hydroxylated wz-ZnO(10-10) (surface densities in nm⁻²: terminal OH 3.0, bridging OH 3.0, H2O 3.0), band of the symmetric O-H stretch of hydrogen-bonded OH2 bonded to Zn (4 modes per cell), 1.3 nm² surface cell by rev-vdW-DF2 (remark: not checked against measurements) -> infrared intensity (per cell, field normal to the surface) 80 km/mol
gas-phase dissociative electron attachment e⁻ + SiMe2 → SiMe + CH3⁻ by PBE0-D3(BJ)//ωB97X-D3(BJ) (remark: not checked against measurements) -> thermochemical threshold energy at 0 K 3.13 eV
diamond-cubic Ge (Fd-3m), Sn on Ge's site next to interstitial H, net spin 1 μB at charge 0 and 0 μB at charge -1 by DD-r2SCAN (remark: one charge is never the lowest (negative U)) -> mass-weighted displacement ΔQ between the charge states (0/-1) 2.32 amu^½ Å, largest displacement of an atom between the charge states (0/-1) 0.14 Å
baddeleyite-type HfO2, B interstitial defect, overall spin moment 1 μB when the defect charge is 0, 0 μB when it is -1 by HISS (remark: one charge is never the lowest (negative U); such values missed their lab check) -> vertical photoionization energy (electron release from charge -1) 2.77 eV
(01-12) surface of α-AlF3 at its pentacoordinate site, reaction AlI2* + F* → Al vacancy + AlFI2(g) at a top Al atom (originally bonded to 5 F), 1.92 nm² supercell by rev-vdW-DF2//r2SCAN+rVV10 (remark: not checked against measurements; a state may be metastable) -> desorption energy of the etch product 3.21 eV
TaN(100) (cubic, clean, distorted), surface Ta atom (bonded to 5 N, and to F of the adsorbate; 0.5 Å below the adsorbate-free surface's top heavy atom; one of 2 alike) beside reacted NF3 (split into N (on Ta) and 3 × F (on Ta)), adsorption density 0.65 nm⁻² by r2SCAN ΔSCF on r2SCAN+rVV10 geometries (remark: its lab check passed, but had no case like this; the thin slab distorts; the surface is metastable, as it has a lower form; the slab is probably too thin, so it may be 0.4 eV off; other products may be lower) -> core-level Ta 4f7/2 binding-energy shift (relative to the substrate's own line) 0.32 eV, initial-state part of the Ta 4f7/2 shift (relative to the substrate's own line) 0.20 eV, final-state (screening) part of the Ta 4f7/2 shift (relative to the substrate's own line) 0.12 eV
beta-Ga2O3 (C2/m), Co on Ga's site, charge -1, spin 3/2, on the Ga site with 6 O at a mean 2.00 Å, about Cs symmetry, nucleus: Ga with 4 O at 1.84 Å, 3.26 Å from the atom with the most spin by r2SCAN on HSE06 geometries (remark: the isotropic part lacks core polarization; in a test radical the isotropic part was over 25% off the all-electron value) -> isotropic ⁶⁹Ga hyperfine coupling a 3.62 MHz, axial ⁶⁹Ga hyperfine coupling b (A∥ = a + 2b) 0.45 MHz
I2 adsorbed on Si-terminated hexagonal MoSi2(10-11) by detailed balance with unit sticking on rev-vdW-DF2 (remark: this method missed its lab check on binding energies; some starts fell apart, so it may be short-lived) -> log10 of the desorption rate constant in s⁻¹ (200 °C) 5.7, log10 of the desorption rate constant in s⁻¹ (300 °C) 7.3, log10 of the desorption rate constant in s⁻¹ (400 °C) 8.5
H-terminated Si(100)-(2×1), one H per surface dimer atom, reaction Si-H* + RuO4 → Si-(RuO4·H)*, surface cell area 1.18 nm² by rev-vdW-DF2//r2SCAN+rVV10 (remark: not checked against measurements) -> reaction energy (from the separated reactants to the adsorbed products, with the surface annealed) -2.74 eV
polar orthorhombic HfO2 (space group 29) with cation-site In at 12.5% and compensating O vacancies on 3.12% of the O sublattice, stress-free, one SQS (Hf28In4O62), homogeneous switching, polar layers become spacers and spacers become polar by r2SCAN+rVV10 (remark: not checked against measurements) -> switching barrier 68.0 meV per formula unit, energy of the reversed state relative to the start, with the dopants left in place 23.8 meV per formula unit, spontaneous polarization (half the charge switched along c) 44.8 μC/cm²
anatase TiO2(001) surface hydroxylated with 4.7 singly coordinated (terminal) OH per nm², reaction O-Ti(OiPr)3* + H2O → O-Ti(OH)(OiPr)2* + iPrOH (co-reactant's ligand exchange; following O-H* + Ti(OiPr)4 → O-Ti(OiPr)3* + iPrOH; the grafted Ti is bonded to one O and one OH of the surface), 1.28 nm² supercell by RPBE//r2SCAN+rVV10 (remark: not checked against measurements; other bonds change too) -> reaction energy (from the separated reactants to the separated products) -0.42 eV, reaction energy (from the separated reactants to the adsorbed products, before desorption) 0.09 eV, desorption energy of the gaseous product -0.51 eV
La2Ni2In (Pbam), r2SCAN structure, axes c < a < b by DFT-PBEsol -> product ρλ of resistivity and mean free path (constant mean free path, along a) 31.9 ×10⁻¹⁶ Ω m², product ρλ of resistivity and mean free path (constant mean free path, along b) 23.2 ×10⁻¹⁶ Ω m², product ρλ of resistivity and mean free path (constant mean free path, along c) 14.6 ×10⁻¹⁶ Ω m², product ρλ of resistivity and mean free path (constant mean free path, from the conductivity's mean over directions) 21.0 ×10⁻¹⁶ Ω m²